First-principles data

formula  system  functional  zinc 4s content of the orbital containing the added electron in the fragmented negative ion [%]  chlorine 3p content of the orbital containing the added electron in the fragmented negative ion [%]  contribution from outside the free atoms' occupied shells to the added electron's orbital in the fragmented anion [%]  √⟨r²⟩ for the orbital holding the added electron in the fragmented anion [Å]
gaseous ZnCl2(PH3)  name: dichloro(phosphine)zinc  ωB97M-V//ωB97X-D3(BJ)  56  23  17  2.1